Simulation summary

With rev-vdW-DF2, we obtain for F absorbed interstitially below the ferromagnetic Co(0001) surface (2.1 F atoms/nm², most stable site 2.15 to 4.3 Å deep) a F height above the topmost atoms of the clean surface of -3.08 Å, a F–Co nearest-neighbour distance of 1.87 Å, a QTAIM charge of F of -0.71 e and a ΔM_slab of 1.4 μ_B. Calculations on subsurface interstitial F under the Si-terminated TaSi2(10-12) surface (the most weakly bound atom of an adsorbed layer of 9.8 F atoms/nm² (10 per cell), with the others left on the surface, most stable site 2.15 to 4.3 Å deep) with rev-vdW-DF2 (remark: the layer reconstructs the surface, and other reconstructions may be lower; metastable, as a structure with a displaced host atom lies lower) yield a F height above the topmost atoms of the clean surface of -3.57 Å, a F–Si nearest-neighbour distance of 1.77 Å, a F–Ta nearest-neighbour distance of 2.26 Å, a d(F–F) to the nearest other atom of the adlayer of 5.30 Å and a QTAIM charge of F of -0.95 e. With rev-vdW-DF2, we obtain for subsurface interstitial F under the Si-terminated NiSi2(111) surface (the most weakly bound atom of an adsorbed layer of 9.8 F atoms/nm² (5 per cell), with the others left on the surface, most stable site up to 2.58 Å deep) a F height above the topmost atoms of the clean surface of -0.45 Å, a F–Si nearest-neighbour distance of 1.70 Å, a F–Ni nearest-neighbour distance of 2.13 Å, a d(F–F) to the nearest other atom of the adlayer of 2.56 Å and a QTAIM charge of F of -0.87 e. Calculations on subsurface fluorine occupying an interstitial position in Ru(10-10) (the most weakly bound atom of an adsorbed layer of 10.1 F atoms/nm² (7 per cell), with the others left on the surface, most stable site 2.15 to 4.3 Å deep) with rev-vdW-DF2 yield a F height above the topmost atoms of the clean surface of -3.44 Å, a F–Ru nearest-neighbour distance of 1.97 Å, a d(F–F) to the nearest other atom of the adlayer of 5.23 Å and a QTAIM charge of F of -0.69 e.